Calculated properties

According to PBEsol, K2GaYO4 (P2/m, no. 10) (remark: doubtful: two programs disagree under PBEsol) has a lowest optical phonon at the zone centre (negative if imaginary) of 54.04 cm⁻¹. According to PBEsol, Sr2CaO3 (P-3m1, no. 164) (+0.5% biaxial strain in the (0001) plane) has a lowest optical phonon at the zone centre (negative if imaginary) of 98.48 cm⁻¹, a mean lattice thermal conductivity at 300 K of 6.484 W/(m K), a lattice thermal conductivity across the c axis at 300 K of 6.500 W/(m K), a lattice thermal conductivity along the c axis at 300 K of 6.453 W/(m K) and a mean lattice thermal conductivity at 300 K with a single isotope of each element of 6.505 W/(m K). According to r²SCAN+rVV10, Tl2Pb2S3 (C2/m, no. 12) (+2% biaxial strain in the (001) plane, other dimensions held) has a lowest optical phonon at the zone centre (negative if imaginary) of 27.92 cm⁻¹. At the r²SCAN+D3(BJ) level, HfZr4S3Se7 (P3m1) (+1% uniaxial strain along [11-20]) shows a lowest optical phonon at the zone centre (negative if imaginary) of 13.26 cm⁻¹.